Simulation summary

DFT (PBE) gives gamma′-Pt3Al a density of 16.89 g/cm³, an energy above competing phases of 16 meV/atom, a cohesive energy of 5.69 eV/atom and a states at Fermi level of 0.75 per eV per atom. As measured, Pt3Al (phase not stated) has a density of 17.453 g/cm³ (X-ray). r²SCAN+rVV10 gives BaAuGe3 (I4mm, no. 107) a density of 8.19 g/cm³, an energy above competing phases of -15 meV/atom, a cohesive energy of 4.14 eV/atom and a states at Fermi level of 0.23 per eV per atom. r2SCAN meta-GGA predicts that Ag3Sb (Pmmn) has a density of 9.48 g/cm³, an energy above competing phases of 46 meV/atom, a cohesive energy of 2.74 eV/atom and a states at Fermi level of 0.20 per eV per atom. Experiment gives Ag3Sb (dyscrasite) a density of 9.74 g/cm³. r²SCAN+rVV10 predicts that UNbO5F (P-1) has a density of 6.17 g/cm³, an energy above competing phases of 34 meV/atom and a cohesive energy of 6.63 eV/atom. r2SCAN meta-GGA gives BaSeO3 (P21/m) a density of 5.02 g/cm³, an energy above competing phases of -140 meV/atom and a cohesive energy of 4.68 eV/atom. r2SCAN meta-GGA predicts that BiSF (I4/m, no. 87) has a density of 5.51 g/cm³, an energy above competing phases of 69 meV/atom and a cohesive energy of 3.37 eV/atom. r²SCAN+rVV10 gives SrCd2I6 (P-31m, no. 162) a density of 5.04 g/cm³, an energy above competing phases of 25 meV/atom and a cohesive energy of 2.58 eV/atom. r2SCAN meta-GGA predicts that Li3Sr4PdP2 (R3m, no. 160) has a density of 3.36 g/cm³, an energy above competing phases of 41 meV/atom, a cohesive energy of 3.07 eV/atom and a states at Fermi level of 0.23 per eV per atom.